Simulation summary

clean Pt(111), reaction Hf(NMe2)4 → C8H23HfN4* + H* (by C-H scission; Hf(NMe2)4 = tetrakis(dimethylamido)hafnium) at a full inhibitor layer of 3-hexyne (bound by hexyne → C6H9* + ½ H2; 3.0 per nm²), 1.67 nm² cell, gas at 10 Pa / transition-state theory on optB88-vdW//r²SCAN+rVV10 (remark: not checked against measurements; with estimated vibrations) / Arrhenius activation energy of the reaction from the adsorbed state (250 °C) 1.35 eV / log10 of the rate constant of the reaction from the adsorbed state in s⁻¹ (250 °C) -3.7 / log10 of the reaction probability per collision (250 °C) -14.7
Ru(EtCp)2 adsorbed on bare RuAl(110), coverage 1.00 per nm², intact / r²SCAN+rVV10 (remark: partly dissociated, with a bond stretched by over 18%; at best metastable, as a reacted form is lower in r2SCAN+rVV10) / net Bader charge on the adsorbate -1.16 e / work function change on adsorption -1.65 eV
amorphous Si₃N₄ surface with 4.3 NH₂ nm⁻² and 4.3 NH nm⁻², reaction N-[C3H7Cl2Si]* + MoCl5 → N-MoCl4* + [C3H7Cl2Si]Cl at a full inhibitor layer of trichloro(propyl)silane (bound by Si(nPr)Cl3 + H* → SiC3H7Cl2* + HCl; 2.6 per nm²), less one molecule per cell,, 1.16 nm² cell / rev-vdW-DF2//r²SCAN+rVV10 (remark: not checked against measurements; its edge-sharing tetrahedra may be unusually reactive; one patch of a glass that a learned potential made; the slab has a lower form) / reaction energy (from the separated reactants to the adsorbed products) -1.88 eV
free-standing rs-MgO(110) (bulk space group Fm-3m, thickness of 10 cation layers), bare / one-shot HSE06 on r²SCAN+rVV10 orbitals and geometries (remark: this method missed its lab check; the k-mesh can miss a band edge) / ionisation energy (from the bulk band edge, mean of both faces) 6.59 eV
isolated slab with 6 metal-atom layers built from bulk ferroelectric Pca21 Hf₀.₅Zr₀.₅O₂ in the (100) orientation, polar axis c, Hf and Zr in alternate planes, with 1 HCl taken up on each face per 26 Å² cell / r²SCAN+rVV10 (remark: not checked against measurements) / spacing between cation layers 1 and 2 (counted from the polarization's positive face) 2.640 Å / spacing between cation layers 2 and 3 (counted from the polarization's positive face) 2.635 Å / spacing between cation layers 3 and 4 (counted from the polarization's positive face) 2.632 Å / spacing between cation layers 4 and 5 (counted from the polarization's positive face) 2.636 Å / spacing between cation layers 5 and 6 (counted from the polarization's positive face) 2.639 Å
body-centered cubic niobium, Cᵢ migration, path: the lowest for long-range travel / RPBE (remark: an unconfirmed saddle; the same calculation in PBEsol missed its lab check) / lowest principal value of the saddle's elastic dipole less the ground state's orientation average (positive if it expands the crystal) -3.9 eV / middle principal value of the saddle's elastic dipole less the ground state's orientation average (positive if it expands the crystal) 3.6 eV / highest principal value of the saddle's elastic dipole less the ground state's orientation average (positive if it expands the crystal) 3.6 eV
bare Si(100), with buckled dimers (p(2×2)), C atom (bonded to 3 H and Si; one of 3 alike) of intact adsorbed SiMe3(OMe), coverage 0.85 per nm² / r²SCAN+rVV10 (remark: at best metastable, as a reacted form is lower) / bond length C-H 1.09 Å / bond length C-Si 1.85 Å / height above the adsorbate-free surface's top heavy atom 3.0 Å
O interstitial in amorphous InGaZnO₄ (cooling rate 270 K/ps), at a site where it rests at charge 0 as a peroxide ion, with O bonded to Ga at 1.84 Å, Zn at 2.01 Å, and O bonded to In at 2.13 Å, Fermi level at the conduction band minimum, against ½O2 / DD-PBE0 (remark: a learned potential made the glass; not checked against measurements, and a related check on crystals missed; a single hole may be bound too weakly; one site in one model; a lower form of another sort isn't counted) / formation energy (charge -1) -0.07 eV
SiHCl2 adsorbed on Si-terminated tetragonal WSi2(112) / optB88-vdW//rev-vdW-DF2 (remark: the same calculation in rev-vdW-DF2 missed its lab check; some starts fell apart, so it may be short-lived) / formation energy (against HCl(g), SiH4(g) and H2(g)) -2.75 eV
adjacent O_B + H_ads pair in freestanding 1L h-BN / DFT-HSE06 (remark: the conduction band edge is a weakly bound state; such values missed their lab check) / transition level below conduction band (-1/-2) -0.86 eV
perfect crystal of fcc Ir, pulled normal to (111) at 0 K with the lateral lattice held and no shear, in its smallest cell, which allows no slip, tension positive / DFT-PBEsol / normal stress (at 0% strain) 0.3 GPa / normal stress (at 3% strain) 20.0 GPa / normal stress (at 6% strain) 34.6 GPa / normal stress (at 9% strain) 45.0 GPa / normal stress (at 12% strain) 51.8 GPa / normal stress (at 15% strain) 55.3 GPa
wurtzite AlN with Ga on 8.33% of the cation sites and Y on 8.33% of the cation sites, stress-free, one quasi-random Al40Ga4Y4N48 cell / r²SCAN+rVV10 / volume per cation site 21.95 Å³ / c/a ratio 1.595 / mean internal parameter u 0.3829
amorphous HfO2 with 6.7 OH per nm², I atom (bonded to Hf, and to Hf of the surface) of intact adsorbed HfI4, coverage 0.84 per nm² / r²SCAN+rVV10 (remark: one small patch, and a learned potential made the glass) / bond length I-Hf 2.90 Å / bond length I-Hf (to the surface) 3.34 Å / height above the adsorbate-free surface's top heavy atom -0.3 Å
SiOCH model surface of methylated a-SiO₂ (2.8 Si-CH₃/nm², 1.4 OH/nm²), trimethoxy(propyl)silane adsorbed, 1.45 nm² cell / r²SCAN+rVV10 (remark: not checked against measurements; one patch of a glass that a learned potential made; the slab may have a lower form) / molecular adsorption energy (negative if bound) -1.00 eV
substitutional Ni at the Al site of the Σ5 (310)[001] symmetric tilt grain boundary in CsCl-type NiAl, one antisite atom per 0.78 nm² / RPBE (remark: not checked against measurements) / Rice-Wang change in the work of separation per antisite atom (negative if embrittling) (antisite atom left where the cleavage finds it) 0.69 eV
cubic tungsten (W) (Im3̄m), O at a vacancy trap site, vacancies in equilibrium, under 1 bar each of H2O and H2, if no compound forms / DFT-r2SCAN (remark: not checked against measurements) / log10 of the solubility in O atoms per host atom (100 °C) -47.4 / log10 of the solubility in O atoms per host atom (400 °C) -26.8 / log10 of the solubility in O atoms per host atom (800 °C) -17.1